We ran r²SCAN on TmB₃O₆ (Ibam) and found that its crystallographic density D_x is 5.21 g/cm3.
We ran r²SCAN on K₁₀Ge(PO₄)₄ (P1) and found that its net magnetization is 0.00 μ_B/atom.
We ran r²SCAN on Nb₈W₆O₇ (P4/mmm) and found that its net magnetization is 0.00 μ_B/atom.
When LiSc₇B₈O₄ (P-3m1) is calculated with r²SCAN, the bulk modulus is 169 GPa.
We ran r²SCAN on NiAl₄ (Imma) and found that its formation energy per atom is -0.30 eV atom⁻¹.
When W₂Be₂SiC₄ (R-3m) is calculated with HSE06, the crystallographic density D_x is 10.07 g/cm3 and the formation energy ΔE_cp relative to the most competing phases is 233 meV per atom.
We ran r²SCAN on ZnBe₇O₈ (C2) and found that its average volume per atom is 7.4 Å^3/atom.
We ran r²SCAN on the (102) face of HoScPd (Pnma) and found that its work function Φ is 2.91 eV.
When TeSeO₄ (P4₂/n) is calculated with HSE06+D3, the net magnetization is 0.00 μ_B/atom.
We ran r²SCAN on Ta₅Ga₃C (P6₃/mcm) and found that its bulk modulus is 211 GPa.
When Pd₂BeB (Amm2) is calculated with isotropic Eliashberg theory in r²SCAN, the T_c obtained from the isotropic Eliashberg equations with the r²SCAN functional is 1.0 K.
We ran r²SCAN+rVV10, from the Fermi surface on Er₁₅Ga₂Si₁₄ (Imm2) and found that its mean intraband plasma frequency is 3.33 eV.
When the (001) face of strontium aluminate (C2) is calculated with r²SCAN, the γ_surf is 1.31 J m-2.
We ran r²SCAN on CuBe₄ (P2₁/m) and found that its average volume per atom is 8.6 Å^3/atom.
We ran the bands' velocities (r²SCAN, with PBEsol's spin-orbit correction) on Ba₈Rh₂Pt (C2/m) and found that its ω_p (r2SCAN + SOC correction, if any) is 1.85 eV.
When Ag4WO5 (I-4) (temperature: 600, bands: hse06, carriers: holes, doping: 19) is calculated with perturbation theory (r²SCAN+U), the high-frequency dielectric constant ε_∞ used in the AMSET calculation is 5.4.